Calculated properties

Compound  Symmetry  System  Functional  Result
BaPtAuBiSb  P2$_1$/m  -  SevenNet-l3i5 (machine-learned potential)  K$_0$ 60 GPa
ScAl$_2$In$_3$N$_6$  P31m  -  PET-MAD-S 1.6 (machine-learned potential)  polycrystalline shear modulus in the Voigt-Reuss-Hill approximation 71.50 GPa; Hill Young's modulus E$_H$ 187.1 GPa; frequency of the highest optical mode at Γ in the computed cell 695.4 1/cm; formation energy referenced to the P3m1 phases of AlInN$_2$ and ScInN$_2$ -5.872 meV atom⁻¹; Voigt-Reuss-Hill Poisson ratio ν$_{VRH}$ 0.308; speed of sound (longitudinal, polycrystalline) 6.911 km s⁻¹
RuIr8  I4/mmm  -  DFT (PBEsol)  atomic volume 14.0 Å³/atom
WSi  -  (101) film, about 11 Å thick  HSE06 hybrid DFT  electronic density of states near the Fermi level (within about 0.2 eV) 0.212 states/eV per atom
ordered Sn$_{0.5}$Ge$_{0.5}$Se$_2$ (101)  P-42c  5.0 Å film  PET-OMAD-S (machine-learned potential)  surface energy σ 0.08 J/m^2
SnPtO$_4$ (110)  I4$_1$md  6.9 Å film  MACE-MPA-0 (machine-learned potential)  surface energy σ 1.25 J/m^2
zinc-blende GaP  F-43m  Na substituting for Ga, 25% Na  r2SCAN meta-GGA  ⟨d$_{NN}$⟩ (dopant site, 4-fold coordination) 2.763 angstrom; relative change in volume per atom 4.117 %
Sr$_2$PdGe$_2$  C2/m  -  r2SCAN meta-GGA  electronic density of states near the Fermi level (within about 0.4 eV) 0.496 states/eV per atom